Calculated properties

According to harmonic transition-state theory on r2SCAN+rVV10//rev-vdW-DF2, dissociation of adsorbed Ir(hfac)(CO)2 into adsorbed Ir(hfac)(CO) and adsorbed CO on Ir(211) carrying 2.2 preadsorbed Si atoms per nm² (1.82 nm² cell, hfac: hexafluoroacetylacetonate) (remark: the same calculation in rev-vdW-DF2 missed its lab check on clean surfaces' barriers; may be too fast, as any rise to the separated fragments isn't counted) has a log10 of the forward rate constant in s⁻¹ at 200 °C of 13.0, a log10 of the forward rate constant in s⁻¹ at 300 °C of 13.1, a log10 of the forward rate constant in s⁻¹ at 400 °C of 13.1 and a reactive sticking coefficient at 300 °C (log10) of 0.0.